Formula, Symmetry, System, Theory, Remark, Defect formation enthalpy ΔHf [eV]
BaSr2CaSe4, P2/m, "neutral Ca-on-Ba antisite, 32-atom cell, from the pure elements", GAM, doubtful: it includes the strain energy of another functional's geometry, 0.0
Sc2InN3, Pmmm, "neutral Sc-on-In antisite, 48-atom cell, from the pure elements", DFT-LDA, doubtful: it includes the strain energy of another functional's geometry, -4.9